Task: estimate the binary-encounter-Bethe (BEB) theory on Hartree-Fock orbitals with an ωB97M-V threshold result for gaseous TaMe4 (name: tetramethyltantalum) (remark: not checked against measurements; Hartree-Fock's electronic state may differ from DFT's; a structure keeps a stray imaginary mode).
Answer: Maxwellian electron-impact ionization rate coefficient at T_e = 2 eV 1e-15 m³/s, Maxwellian electron-impact ionization rate coefficient at T_e = 3 eV 5.4e-15 m³/s, Maxwellian electron-impact ionization rate coefficient at T_e = 5 eV 2.8e-14 m³/s and Maxwellian electron-impact ionization rate coefficient at T_e = 10 eV 1.3e-13 m³/s

Task: estimate the HSE06 + one-dimensional multiphonon theory result for the Ir_i defect in diamond cubic silicon (net spin 0 μB at charge +1 and 1 μB at charge 0) (remark: the spin is unsure; from an extrapolated curve; such values missed their lab check badly, and real capture can be far faster).
Answer: direct non-radiative multiphonon capture cross-section for holes at 300 K, defect initially in charge state 0 4.9e-15 cm², direct non-radiative multiphonon capture cross-section for holes at 150 K, defect initially in charge state 0 1.1e-15 cm², direct non-radiative multiphonon capture cross-section for holes at 450 K, defect initially in charge state 0 8.1e-15 cm², C_p (300 K, direct multiphonon capture, defect charge q = 0 before capture) 7.6e-08 cm³/s and activation energy of the hole capture cross section near 300 K for charge state 0 0.04 eV

Q: What does ωB97M-V//PBE0-D3(BJ) give for the gas-phase reaction Ti(MeCp)Me3 → Ti(MeCp)Me2 + Me?
A: The DH_298 (bond dissociation enthalpy) is 228.0 kJ/mol, the G(products) − G(reactants) at 298 K and 1 bar is 176 kJ/mol, the G(products) − G(reactants) at 500 K and 1 bar is 141 kJ/mol and the G(products) − G(reactants) at 700 K and 1 bar is 108 kJ/mol.

Q: What does ωB97M-V//ωB97X-D3(BJ) give for gaseous Si(SiH3)3 (name: tris(silyl)silicon)?
A: The proportion of Si 3p character in the vertically ionised molecular orbital is 80 %, the proportion of H 1s character in the vertically ionised molecular orbital is 13 % and the RMS radius of the orbital vacated by vertical ionization is 1.9 Å.

Task: estimate the HSE06 ΔSCF on r2SCAN geometries result for an O atom (neighbours Ga at 1.90 Å (which has 4 O), Ga at 1.95 Å (4 O), Zn at 2.09 Å (4 O), In at 2.27 Å (2 O); 2.98 Å from the defect) at an O vacancy holding one H (charge -1; as H on metal; the missing O was bonded to 2 In and 2 Zn; nearest metals Zn at 1.7 Å, Zn at 1.9 Å, In at 2.7 Å, In at 2.7 Å and Ga at 3.2 Å) in amorphous InGaZnO4 (cooled at 270 K/ps) (remark: not checked against measurements; a learned potential made the glass; metals trap two of the electrons, and in HSE06 such forms are almost never as stable as charge +1; includes a lasting rearrangement of the glass; without the cell's charged background, about 0.2 eV higher per unit of positive charge).
Answer: O 1s binding energy relative to the average for oxygen in the defect-free film 0.81 eV

Q: What does PBE0-D3(BJ)/SMD//B3LYP-D4 give for the aqueous cleavage of the Si-N bond of SiH-NH at a corner of the cage Si4(NH)6, whose other corners bear H (a cluster model of silicon nitride) by acid hydrolysis with H3O⁺ (3 further explicit waters, etchant at 1 mol/L, an alternative to the lowest path found, associative path) (remark: this method missed its lab check; rough, as a constrained structure stands in for a saddle; a structure keeps a stray imaginary mode; ωB97M-V's Si-N barriers are far below those from measured etch rates)?
A: The Gibbs free energy barrier at 25 °C (largest rise from the reactants or any preceding minimum) is 13.7 kJ/mol.

Task: estimate the DFT-PBEsol result for the Σ13 (111) twist grain boundary in fcc Rh (remark: the same calculation in r2SCAN missed its lab check).
Answer: interfacial energy of the grain boundary 0.728 J/m2

Task: estimate the DFT-r2SCAN result for polar orthorhombic (Pca21) HfO2 with Al on 3.12% of the cation sites and Ta on 3.12% of the cation sites (stress-free, one quasi-random Hf30AlTaO64 cell, uniform polarization reversal with oxygen crossing the cation planes, through Pbcm) (remark: not checked against measurements).
Answer: energy barrier to polarisation reversal, ΔE_b 176.7 meV per formula unit, energy difference between the reversed and initial states at fixed dopant positions -1.9 meV per formula unit and P_sp (half the switching charge along c) 72.4 μC cm⁻²

Task: estimate the harmonic transition-state theory on r2SCAN+rVV10//rev-vdW-DF2 result for Co(CO)(NO)(ads) → Co(CO)(ads) + NO(ads) on CoSi2(111) with Si termination (remark: the same calculation in rev-vdW-DF2 missed its lab check on barriers; the saddle has no imaginary mode on a rigid slab).
Answer: base-10 logarithm of the forward reaction rate constant in s⁻¹ at 200 °C 7.9, base-10 logarithm of the forward reaction rate constant in s⁻¹ at 300 °C 8.9, base-10 logarithm of the forward reaction rate constant in s⁻¹ at 400 °C 9.6 and log₁₀(k_−1/s⁻¹), reverse step, per site with θ = 1 for each reacting adsorbate, T = 300 °C 7.7

Task: estimate the transition-state theory on optB88-vdW//r2SCAN+rVV10 result for Mo(CO)6 adsorbed on a full inhibitor layer of methanethiol (bound by MeSH → CH3S* + ½ H2; 7.8 per nm²), less one molecule per cell, on Mo (110), bare (1.54 nm² cell) (remark: not checked against measurements; with estimated vibrations).
Answer: activation energy for molecular desorption from the Arrhenius equation at 250 °C 0.49 eV, common logarithm of k_des in s⁻¹ for the molecularly adsorbed species leaving intact at 150 °C 10.5, common logarithm of k_des in s⁻¹ for the molecularly adsorbed species leaving intact at 250 °C 11.7 and common logarithm of k_des in s⁻¹ for the molecularly adsorbed species leaving intact at 350 °C 12.4

Q: What does DFT-HSE06 give for an N dangling bond with three Ga back bonds close to the interface of HfO2 on (0001) GaN (1.2 Å into the GaN from interface 2, the N face, (000-1), of GaN against HfO2) (remark: one site in one model)?
A: The integrated spin density in charge state -1 is 0.00 μB, the N–Ga bond length, the shortest bond of the N atom, in charge state -1 is 1.903 Å and the Q(N) from IAO analysis, charge state -1 is -0.92 e.

Task: estimate the r2SCAN+rVV10 on rescaled rev-vdW-DF2 geometries result for Ru in place of one Cu atom 1.2 Å below the Cu(110) surface (remark: the same calculation in rev-vdW-DF2 missed its lab check on pure metals).
Answer: E_f(Ru_Cu) with respect to solid Ru and Cu 1.08 eV and energy change on moving the impurity to this site from an equivalent site 3.7 Å below the surface 0.13 eV